First-principles data

the reaction SiH2Cl2* → SiH2Cl* + Cl* on Si-terminated NbSi2(10-12) precovered with 16.9 Nb per nm², 1.53 nm² cell | harmonic transition-state theory on rev-vdW-DF2 (remark: this method missed its lab check on clean surfaces' barriers; the surface itself rearranges; an adsorbed state may be short-lived; it may split as it lands; the layer has a lower arrangement that the search missed; the layer is metastable; further bonds break past the saddle) | log10(k_f/s⁻¹) at 200 °C 12.6 | log10(k_f/s⁻¹) at 300 °C 12.6 | log10(k_f/s⁻¹) at 400 °C 12.6
Ir(111)-(2×2) with 0.25 ML of O in fcc sites, C atom (bonded to 2 C and 2 Co) of intact adsorbed dicobalt hexacarbonyl tert-butylacetylene, coverage 0.98 per nm² | RPBE ΔSCF on r2SCAN+rVV10 geometries (remark: not checked against measurements; at best metastable, as a reacted form is lower) | core-level C 1s binding-energy shift (relative to C bonded to 2 C and 2 Co in gaseous CCTBA, after adding the adsorbate-free surface's work function) -1.04 eV
product complex of the gas-phase ligand metathesis MoCl5 + Al(N(CH3)2)3 → Mo(N(CH3)2)Cl4 + Al(N(CH3)2)2Cl, doublet | r2SCAN-D4//ωB97X-D3(BJ) (remark: not checked against measurements) | H(298 K) − ΣH(free reactants, 298 K) -232.7 kJ/mol
cubic NiSi2 in Fm-3m, freestanding 1.86 nm thick membrane with (111) surface orientation, made, 18 atomic layers, both faces Si-terminated and cut 0.78 Å above the next Ni layer, 300 K, current along [1-21] | PBEsol on rescaled r2SCAN geometries (remark: not checked against measurements) | conductivity relative to bulk at the same constant relaxation time 0.585
free-standing (0001) film of 4 cation layers cut from hexagonal (P-3m1) La2O3, indexed on a 3.9 × 3.9 × 6.1 Å cell, 2×2 cell, with 3 HF taken up on each face per 53 Å² cell | r2SCAN+rVV10 (remark: not checked against measurements; the film left that phase as it relaxed, and what it became depends on the search; the phase may yet survive in DFT; sensitive to the arrangement of H) | magnitude of the vacuum potential step across the slab 0.00 eV
alpha-Al2O3 in R-3c, Ca on Al's site next to F on O's site, charge +1, spin 1/2, about C1 symmetry, nucleus: Al with 6 O at 1.83 to 1.98 Å, 3.28 Å from the atom with the most spin | DD-PBE0 on HSE06 geometries (remark: the isotropic part lacks core polarization) | ²⁷Al isotropic hyperfine coupling constant -10.9 MHz | axial part b of the aluminum-27 hyperfine interaction (A∥ = A_iso + 2b) 0.90 MHz
gaseous NiMe2(tmeda)⁺, doublet, cation of: dimethyl(tetramethylethylenediamine)nickel | ωB97X-D3(BJ) | Ni Hirshfeld charge 0.28 e | least positive Hirshfeld group charge among the methyl ligands 0.00 e | most positive net charge on a single CH3 ligand from Hirshfeld population analysis 0.02 e | Hirshfeld charge on the tetramethylethylenediamine ligand 0.70 e | net Hirshfeld spin population at the Ni site 0.98 | min. Hirshfeld spin on one Me ligand -0.07
GeO2/Ge(001), interstitial H (charge +1; 0.1 Å into the amorphous GeO2 from the interface; nearest its centre are H at 0.0 Å, O at 1.0 Å and O at 1.8 Å) in a stack | PBEsol on HSE06 geometries (remark: atoms' shifts narrowly missed their lab check; one small model of the interface) | defect-induced initial-state O 1s core-level shift for one atom 1.0 Å from the defect center 1.91 eV | defect-induced initial-state O 1s core-level shift for one atom 1.8 Å from the defect center 0.71 eV | defect-induced initial-state Ge 2p core-level shift for one atom 2.3 Å from the defect center 0.91 eV | defect-induced initial-state Ge 2p core-level shift for one atom 2.5 Å from the defect center 0.74 eV | defect-induced initial-state O 1s core-level shift for one atom 2.8 Å from the defect center 0.68 eV | initial-state Ge 2p core-level shift (CLS) in binding energy due to the defect for a single atom at 3.0 Å from its centre (lower in value of 2 inequivalent sites there) 0.36 eV
polar o-phase (Pca21) Hf0.5Zr0.5O2 (001) layer between two grounded Si-terminated CoSi2 (001) contacts, 8 cation planes thick, ordered alloy, fluorite-type CoSi2 strained to fit the film, abrupt single-domain model, polarization counted from cubic fluorite, with 1/2 F added for each outermost cation at its top interface, polarized toward the top interface | PBEsol on r2SCAN+rVV10 geometries (remark: not checked against measurements; the electrode is strained by up to 5.1%) | out-of-plane electric field in the film (negative when opposite to the polarization) 0.1 MV/cm
GaF3(01-12) with an extra GaF3 formula unit, ligand transfer F* + SiCl2(CH3)2 → Cl* + SiFCl(CH3)2, which hands Cl to the added Ga atom (originally bonded to 6 F), 2.01 nm² cell | RPBE//r2SCAN+rVV10 (remark: not checked against measurements) | most strongly bound state energy found, relative to the isolated reactants -0.90 eV
CdTe, point defect Sn_Cd, in its lowest form at each charge | r²SCAN (remark: not checked against measurements) | relaxation volume ΔV_rel of the +2 charge state, Fermi energy at the valence band edge 17.5 Å3 | relaxation volume (charge state +2, electron reservoir at the CBM) 43.0 Å3 | ∂E^f/∂ε_biax, (001) plane, tensile ε > 0, q = +2, E_F = VBM -29 meV/% | formation energy strain slope, uniaxial tension ∥ [110], q = +2, E_F − E_VBM = 0 -14 meV/%
GaAs(110) with Ga-OH and As-H surface groups, one on each top Ga and As atom, reaction O-H* + SiH3(NiPr2) → O-SiH3* + HNiPr2 (first ligand exchange), 1.35 nm² cell | rev-vdW-DF2//r2SCAN+rVV10 (remark: r2SCAN+rVV10 missed its lab check on barriers) | activation energy from the adsorbed state 0.65 eV | TS energy vs. separated reactants 0.06 eV | barrier for the back reaction of the adsorbed products 1.22 eV | overall kinetic barrier for reaction and desorption (largest cumulative climb between any state and a later one) 0.65 eV
amorphous In-Ga-Zn oxide (In:Ga:Zn = 2:1:2), O atom (bonded to 1 In, 1 Ga and 1 Zn; to 2 In, 1 Ga and 1 Zn without the defect; 3.13 Å from the defect) at interstitial H (charge -1; as a hydroxyl; nearest metals Zn at 2.6 Å, Zn at 2.7 Å, In at 2.7 Å, Ga at 3.0 Å and Zn at 3.2 Å) | r²SCAN (remark: not checked against measurements; a learned potential made the glass; it may ionize in a larger cell; metals trap two of the electrons, and in HSE06 such forms are almost never as stable as charge +1; includes a lasting rearrangement of the glass; without the cell's charged background, about 0.2 eV higher per unit of positive charge; with the core hole its sign may differ) | initial-state chemical shift of the O 1s binding energy from its mean in the defect-free film -0.05 eV | ΔE_B(O 1s, initial state) with respect to the same site in the defect-free cell 0.15 eV
aqueous reaction H2O + H16GeSi9 (SMILES [SiH2]1[SiH]2[SiH2][SiH]3[SiH2][SiH]1[SiH2][SiH]([SiH2]2)[GeH2]3) → H18GeOSi9 (SMILES [OH][GeH2][SiH]1[SiH2][SiH]2[SiH2][SiH2][SiH2][SiH]([SiH2]2)[SiH2]1), undissociated molecules at 1 mol/L in pure water, no explicit solvent | ωB97M-V/C-PCM//B3LYP-D4 (remark: checked against only a few measurements) | Δ_rG(25 °C) 48.5 kJ/mol
HfO2/Si(001), Si atom (bonded to 1 B at 2.04 Å and 3 Si at 2.35 to 2.37 Å; bonded to the added B; 1.8 Å into the Si from the interface) at a Si dangling bond (backed by two Si and one O) with B in place of the Si (charge 0; 1.1 Å into the Si from the interface) in a stack | r2SCAN ΔSCF on HSE06 geometries (remark: atoms' shifts narrowly missed their lab check; one small model of the interface; the frozen core made Si's shifts 12% too large in test molecules) | XPS binding-energy shift of Si 2p from the same atom's defect-free value -0.02 eV
the reaction Si2Cl6* → SiCl2SiCl3* + Cl* on Si-terminated PtSi(011) (axes b < a < c) precovered with 5.1 F per nm², 1.58 nm² cell | harmonic transition-state theory on RPBE//rev-vdW-DF2 (remark: the layer rearranges into a higher form than its reference, and a lower one may exist; may be too fast, as any rise to the separated fragments isn't counted; the reactant is unbound in this method, so this means little) | log10(k_f/s⁻¹) at 200 °C -28.1 | log10(k_f/s⁻¹) at 300 °C -21.1 | log10(k_f/s⁻¹) at 400 °C -16.1
bare a-InGaZnO4 surface, one impact of a neutral 25 eV H atom, incident along the normal, aimed at a point 0.1 Å from the highest In atom, on a line that passes 1.69 Å from O at the top and 0.10 Å from In 1.2 Å below the top, slab at 0 K | r2SCAN molecular dynamics (remark: the pseudopotentials make the closest collision's repulsion too high; one trajectory, not a mean; a learned potential made the glass) | maximum E_recoil over all Ga atoms of the slab 0.02 eV | maximum E_recoil over all Zn atoms of the slab 0.02 eV
N2 adsorption on fluorinated bixbyite In2O3(111), bridging F coverage 3.4 nm⁻², coverage 0.56 per nm², intact | r2SCAN+rVV10 | surface distortion energy 0.01 eV | molecular deformation energy on adsorption 0.00 eV | interaction energy of adsorbate and substrate frozen in their adsorbed geometries -0.28 eV | nonlocal dispersion contribution to the adsorption energy -0.11 eV | change in zero-point vibrational energy on adsorption 0.03 eV | highest normal-mode wavenumber of the adsorbate in the harmonic approximation 2433 1/cm
a-In-Ga-O (cation ratio In:Ga = 1:2), O atom (neighbours Ga at 1.88 Å (which has 4 O), Ga at 1.93 Å (4 O), In at 2.15 Å (5 O); 2.35 Å from the defect) at interstitial H (charge -1; as H on metal; nearest metals Ga at 1.6 Å, Ga at 1.8 Å, Ga at 2.9 Å, Ga at 3.1 Å and In at 3.2 Å) | LAK ΔSCF on r2SCAN geometries (remark: not checked against measurements; a learned potential made the glass; usually not the lowest form at this charge; includes a lasting rearrangement of the glass; without the cell's charged background, about 0.2 eV higher per unit of positive charge) | ΔE_B(O 1s) with respect to the pristine-film O average -0.32 eV
aqueous cleavage of the Ge-Ge bond of Ge(OGeH3)3-GeH3 (a cluster model of germanium under its native oxide) by HF, 3 further explicit waters, etchant at 1 mol/L, associative path | r2SCAN-D4/SMD//B3LYP-D4 (remark: this method missed its lab check; ωB97M-V's barriers for Ge and SiGe are far above those from measured etch rates) | Δ‡G at 25 °C (greatest increase from the reactants or any preceding local minimum) 150.2 kJ/mol | decadic logarithm of the Eyring–Polanyi rate per bond in s⁻¹ at 25 °C with etchant at 1 mol dm⁻³ -13.5
the reaction CH3CH(CH3)OH* → CH3CH(CH2)OH* + H* on Ru(0001) precovered with 1.3 hfac per nm², 1.59 nm² cell, hfac: hexafluoroacetylacetonate | RPBE//rev-vdW-DF2 (remark: the clean surface's cell may differ in width) | coverage-induced shift of the transition-state energy from its clean-surface value, both relative to the gas phase -0.26 eV
bare NiSi(010), in the setting Pnma, whose b is the shortest axis, surface Ni atom (bonded to 4 Si, and to N of the adsorbate; 0.7 Å above the adsorbate-free surface's top heavy atom) beside intact adsorbed Ta(NtBu)(NEt2)3, coverage 0.44 per nm² | PBEsol ΔSCF on r2SCAN+rVV10 geometries (remark: its lab check passed, but had no case like this; the thin slab distorts; the surface is metastable, as it has a lower form) | ΔBE(Ni 2p3/2) vs. the substrate peak -0.66 eV
bixbyite Y2O3, F_O–Si_Y center, charge -2, C1 symmetry | HSE06 at r2SCAN's lattice (remark: the structure may be metastable in r2SCAN) | average Si–O bond length over 2 bonds to the defect Si 1.776 Å | average F–Y bond length over 2 bonds to the defect F 2.200 Å
hydroxylated anatase-phase TiO2 (001), terminal OH site density 4.7 per nm², reaction O-H* + O-Ti(OEt)3* → (O)2Ti(OEt)2* + EtOH (later ligand exchange; following O-H* + Ti(OEt)4 → O-Ti(OEt)3* + EtOH; the grafted Ti is bonded to one O and one OH of the surface), 1.28 nm² cell | RPBE//r2SCAN+rVV10 (remark: not checked against measurements) | reaction energy to the separated products -0.48 eV | reaction energy to the separated products at the best site found -0.57 eV | ΔE(ads. products), pre-desorption reaction energy -0.31 eV | product desorption energy -0.17 eV
saddle point for the gas-phase TaClF4 + HCl → TaCl2F3 + HF protonolysis reaction, singlet path | ωB97X-D3(BJ) | length of the forming H–F bond 1.19 Å | Mayer's bond order for the nascent hydrogen-fluorine bond 0.39
bare monoclinic-phase HfO2(-111), reaction InMe3 → InMe2* + Me* (dissociative adsorption), 1.31 nm² cell | r2SCAN+rVV10 | post-reaction bond distance R(In-O) of the newly formed bond 2.13 Å | post-reaction bond distance R(C-Hf) of the newly formed bond 2.24 Å
As dangling bond (backed by two Ga) with added SH near the interface of Al2O3 on As-terminated GaAs(001), 0.7 Å into the GaAs from interface 1, the upper As-terminated (001) face of GaAs against Al2O3 | HISS (remark: one site in one model; one charge is only metastable; a lower structure may be missing; the passivant doesn't stay bonded at the defect; the defect moves or rebonds away from this site; the same calculation in HSE06 missed its lab check) | trap energy E_T − E_V for the +1/0 transition, with respect to the GaAs valence band -0.51 eV
non-crystalline In–Ga–Zn oxide with [In]:[Ga]:[Zn] = 3:1:1, O atom (bonded to 3 In; 2.07 Å from the defect) at interstitial H (charge -1; as a hydroxyl; nearest metals In at 2.6 Å, Zn at 2.8 Å, In at 2.8 Å, In at 2.9 Å and In at 3.0 Å) | r²SCAN (remark: not checked against measurements; a learned potential made the glass; it may ionize in a larger cell; metals trap two of the electrons, and in HSE06 such forms are almost never as stable as charge +1; includes a lasting rearrangement of the glass; without the cell's charged background, about 0.2 eV higher per unit of positive charge; with the core hole its sign may differ) | initial-state chemical shift of the O 1s binding energy from its mean in the defect-free film -0.64 eV | ΔE_B(O 1s, initial state) with respect to the same site in the defect-free cell 0.28 eV
bare AlN(10-10), ordered monolayer of the phosphonic acid C18H39O3P (R-PO(OH)2 → RPO3H* + H*, R = octadecyl, H* on a surface anion), 4.32 molecules per nm², 2 per cell | optB88-vdW on rev-vdW-DF2 geometries (remark: not checked against measurements; protons moved, so the layer isn't quite the equation's product; the molecules pull a cation off the surface, and may etch it) | average reaction energy per adsorbate (uncoated surface and gas as reference, negative = favourable) -7.92 eV
monoclinic ZrO2, Si_Zr–O_i center, charge +1, spin 1/2, about C1 symmetry, nucleus: Zr with 7 O at 2.06 to 2.25 Å, 3.01 Å from the atom with the most spin | DD-PBE0 on HSE06 geometries | integrated spin magnetization in the atom's Voronoi volume 0.002 electrons
N vacancy near the interface of SiO2 on Si3N4 (model 2), 2.2 Å into the amorphous Si3N4 from interface 2, at a site bonded to 3 Si | HSE06 (remark: one site in one model) | total spin magnetic moment (q = -2) 1 μ_B | d(Si–Si), shortest across the vacancy in the -2 charge state 3.44 Å | maximum Hirshfeld spin moment on a single atom (Si), charge state -2 0.46 μ_B
NH2* → NH* + H* step on Al-terminated D0₂₃-ZrAl3(110) | r2SCAN+rVV10//rev-vdW-DF2 (remark: not checked against measurements) | energy change of the surface reaction, each species adsorbed on its own 0.23 eV